We ran r2SCAN+rVV10 on the band of the symmetric C-H stretch of CH3 bonded to Si (3 modes per cell) at the reacting site before the step O-SiMe3* + SiH(NMe2)3 → O-SiH(NMe2)2* + SiMe3(NMe2) (earlier: SiMe3(NMe2) binds at O-H and loses NMe2 as HNMe2) on (101)-oriented alpha-cristobalite SiO2 with 4.9 Q3 Si-OH surface sites per nm² (in-plane cell area of 1.6 nm²) and found that its average interatomic distance in the bonds that stretch is 1.095 Å and its Cartesian interatomic force constant along the bond is 30.0 eV/Å².